Simulation summary

Formula & System & Functional & Remark & Result \\
\hline
amorphous ternary oxide containing gallium and zinc in a mole ratio of 5 to 1 & O atom (bonded to 3 Ga; 3.42 Å from the defect) (the higher in coupling of 2 such) at an O vacancy holding one H (charge +1; as H on metal; the missing O was bonded to 2 Ga and 1 Zn; nearest metals Ga at 1.9 Å, Ga at 2.0 Å, Ga at 3.2 Å, Ga at 3.3 Å and Zn at 3.5 Å) & HSE06 on r2SCAN geometries & such values missed their lab check; a learned potential made the glass & ¹⁷O NMR quadrupolar coupling parameter C_Q 6.54 MHz \\
p(2×1)-O/Mo(110) (0.5 ML, threefold hollow) & Cl atom (bonded to Si, and to Mo of the surface) of intact adsorbed SiMe3Cl, surface concentration Γ = 0.89 nm⁻² & PBEsol ΔSCF on r2SCAN+rVV10 geometries & not checked against measurements; at best metastable, as a reacted form is lower & core-level Cl 2p3/2 binding-energy shift (relative to Cl bonded to Si in gaseous SiMe3Cl, after adding the adsorbate-free surface's work function) -0.50 eV \\